Task: estimate the r2SCAN meta-GGA result for the (1 0 0) face of VNbO4 (No. 35) (d_slab = 9.9 Å).
Answer: magnetization M 0.21 μB/atom

Q: What does r2SCAN meta-GGA give for the (11-20) face of SrPuO4 (No. 166) (d_slab = 3.9 Å)?
A: The magnetization M is 0.33 μB/atom.

Q: What does r2SCAN meta-GGA give for Ni4Au2CuAg2 (No. 12)?
A: The magnetization M is 0.20 μB/atom.

Q: What does DFT (PBEsol) give for the (0 1 0) face of Cs4RuO4 (No. 12) (d_slab = 13.2 Å)?
A: The magnetization M is 0.22 μB/atom.

Task: estimate the DFT (PBEsol) result for the (0 0 1) face of RhCo (No. 12) (d_slab = 4.3 Å).
Answer: magnetization M 1.41 μB/atom

Q: What does DFT (PBEsol) give for SrRuFeGe2 (No. 119)?
A: The magnetization M is 0.32 μB/atom.

Q: What does HSE03 give for the (1 0 0) face of BaMnP (No. 129) (d_slab = 3.8 Å)?
A: The magnetization M is 1.21 μB/atom.

Task: estimate the DFT (PBEsol) result for a (11-20)-oriented film of TaNi2P2 (approximately 15 Å thick, indexed in the ordered unit cell, with Co on the outermost Ni sites).
Answer: magnetization M 0.04 μB/atom

Q: What does r2SCAN meta-GGA give for the (1 1 0) face of BaVS3 (No. 20) (d_slab = 22.9 Å)?
A: The magnetization M is 0.20 μB/atom.

Q: What does DFT (PBEsol) give for FeCoSn2 (No. 123)?
A: The magnetization M is 0.34 μB/atom.

Q: What does r2SCAN meta-GGA give for the (10-10) face of NbMoCo4 (No. 164) (d_slab = 4.0 Å) (remark: doubtful)?
A: The magnetization M is 0.85 μB/atom.

Q: What does r2SCAN meta-GGA give for the (100) surface of RhPtNi2 (I-4m2) (3.6 Å film)?
A: The magnetization M is 0.92 μB/atom.

Task: estimate the HISS result for a 2D slab of MgVI4 (No. 10) (1-layer).
Answer: magnetization M 0.50 μB/atom

Task: estimate the r2SCAN meta-GGA result for the (1 1 0) face of CrAl4 (No. 87) (d_slab = 9.1 Å).
Answer: magnetization M 0.64 μB/atom

Q: What does DFT-LDA give for the (010) surface of LiAg3Ru2O6 (C2/m) (8.9 Å film)?
A: The magnetization M is 0.16 μB/atom.

Q: What does r2SCAN meta-GGA give for CeAu4ZnGa (No. 119)?
A: The magnetization M is 0.14 μB/atom.